Computed values

Q: What does r2SCAN molecular dynamics give for the recoil ejection of Hf from the surface of monoclinic HfO2(001) fluorinated with 7.6 bridging F/nm² (kick 25° from the outward normal at a random open azimuth to the Hf atom, which has 4 Hf-O and 2 Hf-F bonds to the surface and lies 1.13 Å below the highest atom, 1.06 nm² cell at 0 K, one trajectory after a recoil of 30.67 eV, the departing fragment being the kicked atoms with any ligands that hung on them, less any that have broken away) (remark: may be off, as the trajectory didn't conserve energy well)?
A: The surface-ward force on the departing fragment at 10.81 fs is 4.45 eV/Å, the surface-ward force on the departing fragment at 20.74 fs is 4.75 eV/Å, the surface-ward force on the departing fragment at 31.24 fs is 7.10 eV/Å, the surface-ward force on the departing fragment at 42.74 fs is 7.98 eV/Å, the surface-ward force on the departing fragment at 57.71 fs is 7.61 eV/Å and the surface-ward force on the departing fragment at 72.68 fs is 7.61 eV/Å.